Computed values

At the LC-ωPBE-D3(BJ)/SMD//B3LYP-D4 level, the aqueous oxidation of the Si-H bond of Si(SiH<sub>3</sub>)F<sub>2</sub>-H (a cluster model of silicon) by peracetic acid with HF (3 more explicit waters, c(etchant) = 1 mol/L, etchant preassembled, oxidation in multiple steps) (remark: this method missed its lab check) shows a Gibbs energy barrier at 25 °C (largest rise from the reactants or any minimum reached first) of 91.1 kJ/mol and a log10 of the Eyring rate per bond in s⁻¹ (25 °C, 1 mol/L of preassociated etchant) of -3.2.
At the ωB97M-V/C-PCM//B3LYP-D4 level, the aqueous oxidation of the Si-H bond of Si-H at a corner of a ten-atom cage cut from silicon and capped with H, as on a (111) face (a cluster model of silicon) by H2O2 (3 further explicit waters, etchant at 1 mol/L, an alternative to the lowest path found, one-step oxidation) (remark: this method missed its lab check) shows a Gibbs energy barrier at 25 °C (largest rise from the reactants or any minimum reached first) of 160.4 kJ/mol.
According to r²SCAN-D4/SMD//B3LYP-D4, Si–N bond cleavage in Si(CH<sub>3</sub>)<sub>3</sub>-NHSiH<sub>3</sub> (SiCN cluster model) by HO<sub>2</sub>⁻ in aqueous solution with the anion's O–O bond left intact (explicit solvation by 3 extra waters, 1 molar etchant, direct channel, not via an adduct) (remark: this method missed its lab check; ωB97M-V's Si-N barriers are far below those from measured etch rates) has a Gibbs energy barrier at 25 °C (largest rise from the reactants or any minimum reached first) of 74.1 kJ/mol and a log10 of the Eyring rate per bond in s⁻¹ (25 °C, 1 mol/L of etchant) of -0.2.
At the r²SCAN-D4/SMD//B3LYP-D4 level, the aqueous cleavage of the Si-Ge bond of Si(GeH3)(SiH3)(OH)-GeH3 (a cluster model of SiGe) by OH⁻ (3 further explicit waters, etchant at 1 mol/L, associative path) (remark: this method missed its lab check; ωB97M-V's barriers for Ge and SiGe are far above those from measured etch rates) shows a Gibbs energy barrier at 25 °C (largest rise from the reactants or any minimum reached first) of 60.9 kJ/mol and a log10 of the Eyring rate per bond in s⁻¹ (25 °C, 1 mol/L of etchant) of 2.1.
According to PBE0-D3(BJ)/SMD//B3LYP-D4, Al-O bond scission by aqueous H<sub>2</sub>PO<sub>4</sub>⁻ in Al(OH)<sub>2</sub>(H<sub>2</sub>O)-OSi(OH)<sub>3</sub> (a model cluster for Al silicate) (explicit solvation by 3 extra H2O, etchant conc. 1 M, alternate mechanism to the lowest found, via initial addition of the new ligand to the metal) (remark: this method missed its lab check; the metal has fewer neighbors than in many solids, so may react far more easily than its film; the metal may hold too few waters; ωB97M-V's barriers on metals are below measured ones; forms with a further bridge, which can be much lower, were left out) has a Gibbs energy barrier at 25 °C (largest rise from the reactants or any minimum reached first) of 48.0 kJ/mol.
According to r²SCAN-D4/SMD//B3LYP-D4, the aqueous cleavage of the Si-N bond of Si(CH3)2(NH2)-NHSiH3 (a cluster model of SiCN) by H2F3⁻ (3 further explicit waters, etchant at 1 mol/L, associative path) (remark: this method missed its lab check; probably overstates the barrier, as another protonated group would leave first; ωB97M-V's Si-N barriers are far below those from measured etch rates) has a Gibbs energy barrier at 25 °C (largest rise from the reactants or any minimum reached first) of 43.4 kJ/mol and a log10 of the Eyring rate per bond in s⁻¹ (25 °C, 1 mol/L of etchant) of 5.2.
At the ωB97M-V/SMD//B3LYP-D4 level, the aqueous cleavage of the Zr-O bond of Zr(OH)3-OZr(OH)3 (a cluster model of ZrO2) by HF2⁻ with NH4⁺ (3 further explicit waters, etchant at 1 mol/L, its parts already together, a path on which the metal first binds the new group) (remark: this method missed its lab check; the metal has fewer neighbors than in many solids, so may react far more easily than its film; the metal may hold too few waters; ωB97M-V's barriers on metals are below measured ones; forms with a further bridge, which can be much lower, were left out) shows a Gibbs energy barrier at 25 °C (largest rise from the reactants or any minimum reached first) of 47.7 kJ/mol and a log10 of the Eyring rate per bond in s⁻¹ (25 °C, 1 mol/L of preassociated etchant) of 4.4.
According to ωB97M-V/C-PCM//B3LYP-D4, the aqueous cleavage of the Si-Ge bond of SiH2-Ge on an edge of a ten-atom cage cut from silicon and capped with H, as on a (100) face, with Si elsewhere (a cluster model of SiGe) by water (microsolvated by 3 additional waters, in pure water, direct adduct-free channel) (remark: this method missed its lab check; ωB97M-V's barriers for Ge and SiGe are far above those from measured etch rates) has a Gibbs energy barrier at 25 °C (largest rise from the reactants or any minimum reached first) of 111.5 kJ/mol and a log10 of the Eyring rate per bond in s⁻¹ (25 °C, in pure water) of -6.7.
According to r²SCAN-D4/SMD//B3LYP-D4, the aqueous cleavage of the Si-Ge bond of Si(GeH3)(OH)2-GeH3 (a cluster model of SiGe) by F⁻ (1 further explicit water, etchant at 1 mol/L, associative path) (remark: this method missed its lab check; with so few waters the barrier may be far off; ωB97M-V's barriers for Ge and SiGe are far above those from measured etch rates) has a Gibbs energy barrier at 25 °C (largest rise from the reactants or any minimum reached first) of 28.1 kJ/mol and a log10 of the Eyring rate per bond in s⁻¹ (25 °C, 1 mol/L of etchant) of 7.9.
According to ωB97M-V/C-PCM//B3LYP-D4, the aqueous cleavage of the Si-O bond of Si(OH)3-OAs(OH)2 (a cluster model of arsenic-doped oxide) by two HF (associative reaction path, 1 M etchant as a preformed complex, 3 added explicit waters) (remark: this method missed its lab check) has a Gibbs energy barrier at 25 °C (largest rise from the reactants or any minimum reached first) of 53.5 kJ/mol and a log10 of the Eyring rate per bond in s⁻¹ (25 °C, 1 mol/L of preassociated etchant) of 3.4.
At the ωB97M-V/SMD//B3LYP-D4 level, Si–Ge bond cleavage in Si(OH)<sub>3</sub>-Ge(SiH<sub>3</sub>)<sub>3</sub> (a cluster model of SiGe) by HF in aqueous solution (1 M etchant, 3 more waters treated explicitly, associative channel) (remark: this method missed its lab check; ωB97M-V's barriers for Ge and SiGe are far above those from measured etch rates) shows a Gibbs energy barrier at 25 °C (largest rise from the reactants or any minimum reached first) of 54.1 kJ/mol, a log10 of the Eyring rate per bond in s⁻¹ (25 °C, 1 mol/L of etchant) of 3.3 and a log10 of the second-order Eyring rate constant per bond in L mol⁻¹ s⁻¹ (25 °C, dilute limit) of 3.3.
According to ωB97M-V/C-PCM//B3LYP-D4, the aqueous cleavage of the Ge-O bond of Ge(OH)3-OSiH3 (a cluster model of SiGe's oxide) by HF2⁻ (1 further explicit water, etchant at 1 mol/L, associative path) (remark: this method missed its lab check; with so few waters the barrier may be far off) has a Gibbs energy barrier at 25 °C (largest rise from the reactants or any minimum reached first) of 19.7 kJ/mol and a log10 of the Eyring rate per bond in s⁻¹ (25 °C, 1 mol/L of etchant) of 9.3.
According to ωB97M-V/C-PCM//B3LYP-D4, the aqueous oxidation of the Si-P bond of SiH2(OH)-PH2 (a cluster model of phosphorus-doped silicon) by H2O2 with F⁻ (explicit solvation +3 H2O, 1 M etchant, components pre-bound, alternative to the lowest path located, stepwise oxidation) (remark: this method missed its lab check) has a Gibbs energy barrier at 25 °C (largest rise from the reactants or any minimum reached first) of 78.4 kJ/mol.
According to ωB97M-V/SMD//B3LYP-D4, the reaction of OH⁻ with the SiGe oxide model cluster Ge(OH)<sub>2</sub>F-OSiH<sub>3</sub> in water that breaks the Ge–O bond (associative alternative to the lowest reaction path identified, at 1 M etchant with 3 more explicit waters) (remark: this method missed its lab check) has a Gibbs energy barrier at 25 °C (largest rise from the reactants or any minimum reached first) of 52.3 kJ/mol.
At the ωB97M-V/SMD//B3LYP-D4 level, the reaction of aqueous HF with SiH(SiH<sub>3</sub>)<sub>2</sub>-H (a cluster model of silicon) that breaks the Si-H bond (with 2 extra explicit water molecules and 1 M etchant, via a direct route with no adduct, other than the lowest route identified) (remark: this method missed its lab check) shows a Gibbs energy barrier at 25 °C (largest rise from the reactants or any minimum reached first) of 129.1 kJ/mol.
According to ωB97M-V/C-PCM//B3LYP-D4, W–O bond cleavage in WO<sub>2</sub>(OH)-OWO<sub>2</sub>OH (a cluster model of WO<sub>3</sub>) by H<sub>3</sub>PO<sub>4</sub> in aqueous solution (explicit solvation by 2 extra H2O, etchant conc. 1 M, alternate mechanism to the lowest found, via initial addition of the new ligand to the metal) (remark: this method missed its lab check; rough, as a constrained structure stands in for a saddle; the metal has fewer neighbors than in many solids, so may react far more easily than its film; the metal may hold too few waters; ωB97M-V's barriers on metals are below measured ones; forms with a further bridge, which can be much lower, were left out) has a Gibbs energy barrier at 25 °C (largest rise from the reactants or any minimum reached first) of 79.5 kJ/mol.